Relaxed structures from a DFT study of Bi at the Σ13 (510)[001] symmetric tilt grain boundary in bcc Mo

They can include metastable forms and reference structures, such as a clean host or a free molecule. Learned potentials proposed many of the starting structures, and made any amorphous part.

A slab (1 Bi and 126 Mo atoms), relaxed in r2SCAN with the first 18 atoms held:
127
Lattice="4.7262 8.0329 0 -4.7262 8.0329 0 0 0 38.15" pbc="T T F"
Mo -0.001 0.581 16.855
Mo -1.576 8.614 16.855
Mo 1.574 8.614 16.855
Mo -0.001 3.778 17.191
Mo -1.576 11.811 17.191
Mo 1.574 11.811 17.191
Mo -3.152 6.834 18.464
Mo -0.001 6.834 18.464
Mo 3.15 6.834 18.464
Mo -3.152 9.975 18.459
Mo -0.001 9.975 18.459
Mo 3.15 9.975 18.459
Mo -0.001 3.777 19.731
Mo -1.576 11.81 19.731
Mo 1.574 11.81 19.731
Mo -0.001 0.579 20.065
Mo -1.576 8.612 20.065
Mo 1.574 8.612 20.065
Mo -1.576 4.219 6.505
Mo 1.575 4.218 6.505
Mo -0.001 12.251 6.505
Mo -1.576 7.395 7.108
Mo 1.574 7.396 7.108
Mo 0 15.428 7.108
Mo -0.001 2.527 7.527
Mo -1.576 10.56 7.527
Mo 1.575 10.56 7.527
Mo -3.152 5.578 8.119
Mo -0.001 5.578 8.118
Mo 3.15 5.578 8.118
Mo -3.152 8.633 8.733
Mo -0.001 8.633 8.733
Mo 3.15 8.633 8.733
Mo -1.576 3.69 9.407
Mo 1.575 3.69 9.407
Mo -0.001 11.723 9.407
Mo -1.576 6.794 10.054
Mo 1.575 6.794 10.054
Mo -0.001 14.827 10.054
Mo -0.001 1.839 10.616
Mo -1.576 9.872 10.616
Mo 1.574 9.872 10.616
Mo -0.001 4.947 11.226
Mo -1.576 12.98 11.225
Mo 1.575 12.979 11.226
Mo -3.152 8.028 11.87
Mo -0.001 8.028 11.87
Mo 3.15 8.028 11.87
Mo -1.576 3.087 12.464
Mo 1.575 3.087 12.464
Mo -0.001 11.12 12.464
Mo -1.576 6.18 13.14
Mo 1.574 6.18 13.14
Mo -0.001 14.213 13.14
Mo -0.001 1.227 13.719
Mo -1.576 9.26 13.719
Mo 1.575 9.26 13.719
Mo -0.001 4.349 14.279
Mo -1.576 12.382 14.279
Mo 1.575 12.382 14.279
Mo -3.152 7.412 15.007
Mo -0.001 7.412 15.007
Mo 3.15 7.412 15.007
Mo -3.152 10.495 15.479
Mo -0.001 10.495 15.479
Mo 3.15 10.495 15.479
Mo -1.576 5.632 16.269
Mo 1.574 5.632 16.269
Mo -0.001 13.665 16.269
Mo -1.576 5.63 20.655
Mo 1.574 5.63 20.655
Mo -0.001 13.664 20.658
Mo -3.152 10.498 21.437
Mo -0.001 10.497 21.437
Mo 3.15 10.498 21.437
Mo -3.152 7.411 21.91
Mo -0.001 7.411 21.91
Mo 3.15 7.411 21.91
Mo -0.001 4.349 22.639
Mo -1.577 12.382 22.639
Mo 1.575 12.382 22.639
Mo -0.001 1.229 23.199
Mo -1.577 9.261 23.198
Mo 1.575 9.261 23.198
Mo -1.576 6.184 23.791
Mo 1.574 6.184 23.791
Mo -0.001 14.218 23.793
Mo -1.575 3.096 24.466
Mo 1.573 3.096 24.466
Mo -0.001 11.128 24.461
Mo -3.151 8.032 25.038
Mo -0.001 8.03 25.037
Mo 3.149 8.031 25.038
Mo -0.001 4.949 25.68
Mo -1.577 12.979 25.676
Mo 1.575 12.979 25.676
Mo -0.001 1.862 26.312
Mo -1.578 9.889 26.304
Mo 1.576 9.889 26.304
Mo -1.578 6.798 26.907
Mo 1.576 6.798 26.907
Mo -0.001 14.844 26.911
Mo -0.001 11.739 27.534
Mo -1.581 3.709 27.554
Mo 1.579 3.709 27.554
Mo -0.001 8.648 28.113
Mo -3.148 8.659 28.123
Mo 3.146 8.659 28.123
Mo -0.001 5.538 28.742
Mo -3.167 5.552 28.721
Mo 3.165 5.551 28.721
Mo -1.566 10.486 29.431
Mo 1.564 10.486 29.43
Mo -0.001 2.451 29.451
Mo -1.57 7.402 30.017
Mo 1.568 7.402 30.017
Mo -0.001 15.466 30.032
Mo -1.632 4.387 30.631
Mo 1.63 4.387 30.631
Mo -0.001 12.44 30.6
Mo -0.001 9.08 31.102
Mo -3.113 9.315 31.094
Mo 3.111 9.316 31.094
Mo -3.151 6.125 31.635
Mo 3.149 6.125 31.635
Mo -0.001 6.133 31.679
Bi -0.001 3.143 32.71

A slab (1 Bi and 125 Mo atoms), relaxed in r2SCAN with the first 18 atoms held:
126
Lattice="4.7262 8.0329 0 -4.7262 8.0329 0 0 0 38.15" pbc="T T F"
Mo -0.001 0.581 16.855
Mo -1.576 8.614 16.855
Mo 1.574 8.614 16.855
Mo -0.001 3.778 17.191
Mo -1.576 11.811 17.191
Mo 1.574 11.811 17.191
Mo -3.152 6.834 18.464
Mo -0.001 6.834 18.464
Mo 3.15 6.834 18.464
Mo -3.152 9.975 18.459
Mo -0.001 9.975 18.459
Mo 3.15 9.975 18.459
Mo -0.001 3.777 19.731
Mo -1.576 11.81 19.731
Mo 1.574 11.81 19.731
Mo -0.001 0.579 20.065
Mo -1.576 8.612 20.065
Mo 1.574 8.612 20.065
Mo -1.579 4.213 6.505
Mo 1.571 4.215 6.505
Mo -0.004 12.247 6.505
Mo -1.579 7.392 7.108
Mo 1.572 7.389 7.107
Mo -0.005 15.424 7.107
Mo -0.004 2.522 7.527
Mo -1.579 10.555 7.527
Mo 1.571 10.556 7.526
Mo -3.155 5.573 8.118
Mo -0.004 5.574 8.118
Mo 3.147 5.573 8.118
Mo -3.155 8.628 8.733
Mo -0.004 8.628 8.733
Mo 3.147 8.628 8.733
Mo -1.579 3.686 9.406
Mo 1.572 3.686 9.406
Mo -0.004 11.719 9.406
Mo -1.579 6.79 10.054
Mo 1.572 6.79 10.054
Mo -0.004 14.823 10.054
Mo -0.003 1.835 10.616
Mo -1.579 9.868 10.616
Mo 1.572 9.868 10.616
Mo -0.003 4.943 11.225
Mo -1.579 12.976 11.225
Mo 1.572 12.976 11.225
Mo -3.154 8.025 11.87
Mo -0.003 8.025 11.87
Mo 3.148 8.025 11.87
Mo -1.578 3.084 12.463
Mo 1.572 3.084 12.463
Mo -0.003 11.117 12.464
Mo -1.578 6.178 13.14
Mo 1.573 6.178 13.14
Mo -0.003 14.21 13.14
Mo -0.003 1.225 13.718
Mo -1.578 9.258 13.718
Mo 1.573 9.258 13.718
Mo -0.003 4.347 14.279
Mo -1.578 12.38 14.279
Mo 1.573 12.38 14.279
Mo -3.152 7.41 15.007
Mo -0.002 7.41 15.007
Mo 3.149 7.41 15.007
Mo -3.153 10.494 15.479
Mo -0.002 10.494 15.479
Mo 3.149 10.494 15.479
Mo -1.577 5.631 16.268
Mo 1.574 5.631 16.268
Mo -0.001 13.664 16.268
Mo -1.576 5.63 20.658
Mo 1.573 5.63 20.658
Mo -0.001 13.665 20.654
Mo -3.153 10.499 21.437
Mo -0.002 10.499 21.437
Mo 3.149 10.499 21.437
Mo -3.153 7.412 21.913
Mo -0.002 7.411 21.908
Mo 3.15 7.412 21.913
Mo -0.002 4.353 22.644
Mo -1.578 12.384 22.639
Mo 1.574 12.384 22.639
Mo -0.002 1.229 23.191
Mo -1.577 9.261 23.2
Mo 1.573 9.261 23.2
Mo -1.577 6.184 23.799
Mo 1.573 6.184 23.799
Mo -0.002 14.219 23.79
Mo -1.578 3.098 24.459
Mo 1.573 3.098 24.459
Mo -0.003 11.135 24.461
Mo -3.153 8.03 25.039
Mo -0.003 8.03 25.031
Mo 3.148 8.03 25.039
Mo -0.003 4.959 25.705
Mo -1.58 12.984 25.683
Mo 1.574 12.984 25.683
Mo -0.003 1.865 26.293
Mo -1.579 9.89 26.303
Mo 1.573 9.89 26.303
Mo -1.573 6.8 26.922
Mo 1.567 6.801 26.922
Mo -0.003 14.836 26.913
Mo -1.58 3.713 27.531
Mo 1.573 3.713 27.53
Mo -0.003 11.735 27.541
Mo -0.003 8.636 28.101
Mo -3.157 8.657 28.096
Mo 3.15 8.657 28.096
Mo -3.152 5.548 28.753
Mo 3.146 5.548 28.752
Mo -0.003 5.554 28.814
Mo -0.003 2.449 29.429
Mo -1.568 10.492 29.421
Mo 1.561 10.492 29.421
Mo -1.601 7.464 30.024
Mo 1.595 7.465 30.024
Mo -0.004 15.462 30.051
Mo -1.64 4.365 30.553
Mo 1.633 4.365 30.553
Mo -0.004 12.42 30.616
Mo -3.188 9.268 31.042
Mo 3.182 9.269 31.042
Mo -0.004 9.259 31.053
Mo -3.169 6.101 31.667
Mo 3.162 6.101 31.667
Bi -0.003 6.231 32.272

A slab (1 Bi and 125 Mo atoms), relaxed in r2SCAN with the first 18 atoms held:
126
Lattice="4.7262 8.0329 0 -4.7262 8.0329 0 0 0 38.15" pbc="T T F"
Mo -0.001 0.581 16.855
Mo -1.576 8.614 16.855
Mo 1.574 8.614 16.855
Mo -0.001 3.778 17.191
Mo -1.576 11.811 17.191
Mo 1.574 11.811 17.191
Mo -3.152 6.834 18.464
Mo -0.001 6.834 18.464
Mo 3.15 6.834 18.464
Mo -3.152 9.975 18.459
Mo -0.001 9.975 18.459
Mo 3.15 9.975 18.459
Mo -0.001 3.777 19.731
Mo -1.576 11.81 19.731
Mo 1.574 11.81 19.731
Mo -0.001 0.579 20.065
Mo -1.576 8.612 20.065
Mo 1.574 8.612 20.065
Mo -1.578 4.215 6.505
Mo 1.573 4.216 6.505
Mo -0.003 12.248 6.505
Mo -1.577 7.394 7.108
Mo 1.573 7.39 7.108
Mo -0.004 15.426 7.108
Mo -0.003 2.524 7.527
Mo -1.578 10.557 7.527
Mo 1.573 10.557 7.527
Mo -3.153 5.575 8.118
Mo -0.003 5.575 8.119
Mo 3.148 5.575 8.119
Mo -3.153 8.63 8.733
Mo -0.003 8.63 8.733
Mo 3.148 8.63 8.733
Mo -1.578 3.687 9.407
Mo 1.573 3.687 9.407
Mo -0.002 11.72 9.407
Mo -1.578 6.791 10.054
Mo 1.573 6.791 10.054
Mo -0.002 14.824 10.054
Mo -0.002 1.837 10.616
Mo -1.578 9.87 10.616
Mo 1.573 9.87 10.616
Mo -0.002 4.944 11.225
Mo -1.578 12.977 11.225
Mo 1.573 12.978 11.226
Mo -3.153 8.026 11.87
Mo -0.002 8.026 11.87
Mo 3.149 8.026 11.87
Mo -1.577 3.085 12.463
Mo 1.573 3.085 12.464
Mo -0.002 11.118 12.463
Mo -1.577 6.178 13.14
Mo 1.574 6.179 13.14
Mo -0.002 14.211 13.14
Mo -0.002 1.226 13.719
Mo -1.577 9.259 13.719
Mo 1.574 9.259 13.719
Mo -0.002 4.348 14.279
Mo -1.577 12.381 14.279
Mo 1.574 12.381 14.279
Mo -3.152 7.411 15.007
Mo -0.001 7.411 15.007
Mo 3.149 7.411 15.007
Mo -3.152 10.495 15.479
Mo -0.001 10.495 15.478
Mo 3.149 10.495 15.478
Mo -1.577 5.631 16.27
Mo 1.574 5.631 16.269
Mo -0.001 13.664 16.269
Mo -1.576 5.631 20.656
Mo 1.574 5.63 20.655
Mo -0.002 13.664 20.656
Mo -3.152 10.498 21.433
Mo -0.002 10.499 21.438
Mo 3.151 10.499 21.438
Mo -3.152 7.413 21.914
Mo -0.002 7.412 21.908
Mo 3.15 7.412 21.908
Mo -0.001 4.352 22.642
Mo -1.577 12.385 22.643
Mo 1.574 12.385 22.635
Mo 0 1.228 23.199
Mo -1.577 9.261 23.199
Mo 1.574 9.261 23.195
Mo -1.577 6.186 23.794
Mo 1.574 6.188 23.792
Mo 0 14.219 23.794
Mo -1.574 3.098 24.465
Mo 1.575 3.097 24.456
Mo -0.003 11.131 24.465
Mo -0.001 8.031 25.034
Mo 3.15 8.031 25.034
Mo -3.152 8.039 25.062
Mo -0.001 4.95 25.683
Mo -1.577 12.983 25.683
Mo 1.575 12.99 25.669
Mo -0.001 1.858 26.297
Mo -1.577 9.89 26.297
Mo 1.575 9.89 26.296
Mo -1.576 6.803 26.908
Mo 1.575 6.804 26.912
Mo -0.001 14.836 26.908
Mo -1.581 3.708 27.532
Mo 1.575 3.699 27.541
Mo 0.004 11.74 27.532
Mo -0.003 8.654 28.111
Mo 3.152 8.654 28.111
Mo -3.152 8.658 28.165
Mo -3.152 5.543 28.733
Mo 0.003 5.549 28.731
Mo 3.146 5.549 28.731
Mo -0.019 2.468 29.404
Mo -1.558 10.501 29.404
Mo 1.574 10.488 29.439
Mo -1.566 7.425 30.017
Mo 1.575 7.427 30.039
Mo -0.011 15.458 30.018
Mo -1.589 4.396 30.618
Mo 1.575 4.37 30.631
Mo 0.012 12.43 30.618
Mo -0.004 9.268 31.052
Mo 3.152 9.268 31.052
Mo -3.152 6.086 31.622
Mo 0.019 6.087 31.625
Mo 3.13 6.087 31.625
Bi -3.152 9.442 31.768

A slab (1 Bi and 125 Mo atoms), relaxed in r2SCAN with the first 18 atoms held:
126
Lattice="4.7262 8.0329 0 -4.7262 8.0329 0 0 0 38.15" pbc="T T F"
Mo -0.001 0.581 16.855
Mo -1.576 8.614 16.855
Mo 1.574 8.614 16.855
Mo -0.001 3.778 17.191
Mo -1.576 11.811 17.191
Mo 1.574 11.811 17.191
Mo -3.152 6.834 18.464
Mo -0.001 6.834 18.464
Mo 3.15 6.834 18.464
Mo -3.152 9.975 18.459
Mo -0.001 9.975 18.459
Mo 3.15 9.975 18.459
Mo -0.001 3.777 19.731
Mo -1.576 11.81 19.731
Mo 1.574 11.81 19.731
Mo -0.001 0.579 20.065
Mo -1.576 8.612 20.065
Mo 1.574 8.612 20.065
Bi -3.152 9.316 5.433
Mo 1.574 4.25 6.474
Mo -1.576 4.259 6.518
Mo -0.002 12.292 6.518
Mo 1.574 7.246 7.068
Mo -1.548 7.459 7.067
Mo -0.031 15.492 7.067
Mo -0.057 2.519 7.518
Mo -1.522 10.553 7.518
Mo 1.574 10.576 7.551
Mo 0.007 5.543 8.129
Mo 3.141 5.543 8.129
Mo -3.152 5.575 8.119
Mo -3.152 8.623 8.717
Mo 0.011 8.625 8.733
Mo 3.137 8.625 8.733
Mo -1.591 3.694 9.43
Mo 1.574 3.677 9.41
Mo 0.013 11.726 9.43
Mo -1.572 6.797 10.036
Mo 1.574 6.788 10.049
Mo -0.006 14.83 10.036
Mo -0.006 1.844 10.605
Mo -1.572 9.877 10.605
Mo 1.574 9.875 10.625
Mo -0.003 4.945 11.231
Mo -1.575 12.978 11.231
Mo 1.574 12.988 11.23
Mo -3.152 8.032 11.858
Mo -0.003 8.028 11.866
Mo 3.151 8.028 11.866
Mo -1.576 3.083 12.467
Mo 1.574 3.086 12.463
Mo -0.002 11.116 12.467
Mo -1.576 6.18 13.136
Mo 1.574 6.179 13.138
Mo -0.002 14.213 13.136
Mo 0 1.224 13.717
Mo -1.578 9.257 13.717
Mo 1.574 9.257 13.722
Mo -0.001 4.348 14.284
Mo -1.577 12.381 14.284
Mo 1.574 12.383 14.282
Mo -3.152 7.412 15.007
Mo -0.002 7.412 15.007
Mo 3.15 7.412 15.007
Mo -3.152 10.495 15.478
Mo -0.002 10.495 15.479
Mo 3.15 10.495 15.479
Mo -1.577 5.631 16.266
Mo 1.574 5.632 16.269
Mo -0.001 13.664 16.266
Mo -1.575 5.632 20.655
Mo 1.575 5.631 20.655
Mo -0.002 13.665 20.655
Mo -3.151 10.5 21.433
Mo -0.002 10.502 21.44
Mo 3.151 10.502 21.44
Mo -3.151 7.414 21.915
Mo -0.001 7.415 21.908
Mo 3.15 7.415 21.908
Mo -0.001 4.355 22.645
Mo -1.576 12.388 22.645
Mo 1.575 12.386 22.633
Mo 0 1.232 23.199
Mo -1.576 9.264 23.199
Mo 1.575 9.265 23.197
Mo -1.577 6.188 23.794
Mo 1.575 6.191 23.794
Mo 0.001 14.221 23.794
Mo -1.575 3.102 24.469
Mo 1.575 3.104 24.455
Mo -0.001 11.135 24.469
Mo 0 8.034 25.03
Mo 3.151 8.034 25.03
Mo -3.151 8.044 25.051
Mo 0.002 4.954 25.691
Mo -1.577 12.987 25.691
Mo 1.575 12.994 25.662
Mo 0.003 1.863 26.297
Mo -1.578 9.896 26.297
Mo 1.576 9.898 26.3
Mo -1.579 6.807 26.901
Mo 1.575 6.812 26.908
Mo 0.004 14.84 26.901
Mo -1.574 3.712 27.544
Mo 1.576 3.702 27.545
Mo -0.001 11.745 27.544
Mo -0.004 8.66 28.102
Mo 3.156 8.66 28.102
Mo -3.15 8.666 28.155
Mo -3.15 5.556 28.722
Mo 0 5.567 28.747
Mo 3.151 5.567 28.747
Mo -0.012 2.478 29.418
Mo -1.563 10.511 29.418
Mo 1.576 10.487 29.442
Mo 1.576 7.44 30.024
Mo -1.574 7.453 30.002
Mo -0.001 15.486 30.002
Mo -1.581 4.41 30.608
Mo 1.576 4.397 30.62
Mo 0.006 12.443 30.608
Mo -0.07 9.276 31.023
Mo 3.222 9.276 31.022
Mo -3.15 6.122 31.602
Mo 0.027 6.12 31.628
Mo 3.125 6.12 31.628

A slab (126 Mo atoms), relaxed in r2SCAN with the first 18 atoms held:
126
Lattice="4.7262 8.0329 0 -4.7262 8.0329 0 0 0 38.15" pbc="T T F"
Mo -0.001 0.581 16.855
Mo -1.576 8.614 16.855
Mo 1.574 8.614 16.855
Mo -0.001 3.778 17.191
Mo -1.576 11.811 17.191
Mo 1.574 11.811 17.191
Mo -3.152 6.834 18.464
Mo -0.001 6.834 18.464
Mo 3.15 6.834 18.464
Mo -3.152 9.975 18.459
Mo -0.001 9.975 18.459
Mo 3.15 9.975 18.459
Mo -0.001 3.777 19.731
Mo -1.576 11.81 19.731
Mo 1.574 11.81 19.731
Mo -0.001 0.579 20.065
Mo -1.576 8.612 20.065
Mo 1.574 8.612 20.065
Mo -3.152 9.19 5.938
Mo -1.545 4.272 6.502
Mo 1.574 4.29 6.48
Mo -0.032 12.305 6.502
Mo -1.653 7.472 7.019
Mo 0.075 15.505 7.019
Mo 1.574 7.323 7.086
Mo 0.003 2.469 7.503
Mo -1.581 10.502 7.503
Mo 1.574 10.6 7.537
Mo -3.152 5.58 8.12
Mo 0.001 5.565 8.114
Mo 3.148 5.565 8.114
Mo 0.009 8.641 8.73
Mo 3.139 8.641 8.73
Mo -3.152 8.643 8.816
Mo -1.582 3.695 9.419
Mo 1.574 3.709 9.395
Mo 0.005 11.728 9.418
Mo -1.572 6.794 10.031
Mo 1.574 6.792 10.045
Mo -0.006 14.827 10.031
Mo -0.017 1.85 10.614
Mo -1.561 9.883 10.614
Mo 1.574 9.871 10.62
Mo -0.002 4.953 11.234
Mo -1.576 12.986 11.234
Mo 1.574 12.975 11.219
Mo -3.152 8.026 11.883
Mo -0.001 8.031 11.867
Mo 3.15 8.031 11.867
Mo -1.578 3.09 12.469
Mo 1.574 3.094 12.456
Mo 0.001 11.123 12.469
Mo -1.575 6.184 13.13
Mo 1.574 6.182 13.134
Mo -0.003 14.217 13.13
Mo -0.001 1.229 13.72
Mo -1.577 9.262 13.72
Mo 1.574 9.26 13.719
Mo 0 4.35 14.284
Mo -1.577 12.383 14.284
Mo 1.574 12.384 14.274
Mo -3.152 7.413 15.009
Mo -0.001 7.411 15.004
Mo 3.15 7.412 15.004
Mo -3.152 10.499 15.475
Mo -0.001 10.496 15.481
Mo 3.149 10.496 15.481
Mo -1.577 5.631 16.267
Mo 1.575 5.633 16.267
Mo -0.001 13.664 16.266
Mo -1.576 5.631 20.655
Mo 1.575 5.631 20.655
Mo -0.002 13.664 20.655
Mo -3.152 10.497 21.434
Mo -0.002 10.499 21.44
Mo 3.151 10.499 21.44
Mo -3.152 7.411 21.915
Mo -0.001 7.412 21.908
Mo 3.15 7.412 21.908
Mo -0.001 4.351 22.645
Mo -1.576 12.384 22.645
Mo 1.575 12.382 22.633
Mo 0 1.227 23.199
Mo -1.577 9.26 23.199
Mo 1.575 9.261 23.197
Mo -1.577 6.183 23.794
Mo 1.575 6.186 23.795
Mo 0 14.216 23.794
Mo -1.575 3.097 24.469
Mo 1.575 3.098 24.456
Mo -0.002 11.13 24.469
Mo -0.001 8.028 25.03
Mo 3.15 8.028 25.03
Mo -3.152 8.038 25.051
Mo 0.001 4.947 25.691
Mo -1.578 12.98 25.691
Mo 1.575 12.988 25.663
Mo 0.002 1.856 26.297
Mo -1.579 9.889 26.297
Mo 1.574 9.891 26.3
Mo -1.579 6.8 26.901
Mo 1.575 6.806 26.908
Mo 0.002 14.833 26.901
Mo -1.575 3.704 27.544
Mo 1.575 3.695 27.545
Mo -0.002 11.737 27.544
Mo -0.005 8.652 28.102
Mo 3.154 8.652 28.102
Mo -3.152 8.658 28.156
Mo -3.152 5.548 28.722
Mo -0.001 5.559 28.747
Mo 3.15 5.559 28.747
Mo -0.013 2.469 29.418
Mo -1.564 10.502 29.418
Mo 1.575 10.479 29.443
Mo -1.575 7.444 30.002
Mo 1.574 7.432 30.024
Mo -0.002 15.477 30.002
Mo -1.582 4.401 30.608
Mo 1.575 4.388 30.621
Mo 0.005 12.434 30.608
Mo -0.073 9.267 31.023
Mo 3.222 9.267 31.023
Mo -3.152 6.113 31.602
Mo 0.026 6.11 31.628
Mo 3.124 6.11 31.628
